Computed values

Task: estimate the transition-state theory on r2SCAN+rVV10 result for a lone Cu adatom on W(110) with 0.5 ML of O preadsorbed at threefold hollows in a (2×1) pattern (remark: this method missed its lab check on barriers).
Answer: rate per path of hopping in the second easiest direction (25 °C) 3.5e-16 s⁻¹, rate per path of hopping in the second easiest direction (100 °C) 1.3e-10 s⁻¹, rate per path of hopping in the second easiest direction (250 °C) 0.00028 s⁻¹ and rate per path of hopping in the second easiest direction (400 °C) 0.90 s⁻¹

Q: What does r2SCAN+rVV10//rev-vdW-DF2 give for conversion of surface-bound cyclo[C(CHCH)CCHCHCHCH] to cyclo[C(CCH)CCHCHCHCH] by O adatoms, with OH* as co-product, on Ru(10-15) (remark: the same calculation in rev-vdW-DF2 missed its lab check)?
A: The activation barrier from the separately adsorbed reactants is 1.46 eV.

Q: What does transition-state theory on PBE0-D3(BJ) give for the gas-phase reaction SnCl3(OMe) → SnHCl3 + HCHO (remark: not checked against measurements)?
A: The log10 of the high-pressure rate constant in s⁻¹ (200 °C) is -11.7, the log10 of the high-pressure rate constant in s⁻¹ (300 °C) is -7.4 and the log10 of the high-pressure rate constant in s⁻¹ (400 °C) is -4.3.

Task: estimate the HSE06 ΔSCF result for a Ga atom (bonded to 3 O at 1.83 to 1.92 Å and 1 N at 1.91 Å; bonded to the added N; 0.5 Å into the amorphous InGaZn4O7 from the interface) at an O vacancy with added NH (charge 0; 1.2 Å into the amorphous InGaZn4O7 from the interface) in a stack of HfO2 on InGaZn4O7 (both amorphous) (remark: atoms' shifts narrowly missed their lab check; one small model of the interface).
Answer: core-level Ga 2p binding-energy shift (relative to the same atom without the defect) -0.16 eV